First-principles data

DFT (r2SCAN) predicts that the (31-1) surface of Mo6Fe11C5 in C2/m has a γ_surf of 2.66 J m-2.
r2SCAN+rVV10 gives Ti5O2 in C2/c a spectral bandwidth of optical hyperbolicity of 0.00 eV, a chroma of 1, a CIE L* of 78, a colour coordinate a* of -1, a b* (yellowness/blueness) of 0.0 and a minimum plasma energy over polarizations of 1.61 eV.
hybrid DFT (HSE06) predicts that Nb8PbO14 in Pbam, orthorhombic has a calculated direct gap E_g^dir of 0.85 eV.
r2SCAN+rVV10 predicts that the (110) Ga2Cu2Te3Se surface in C2, monoclinic has a γ_surf of 0.55 J m-2.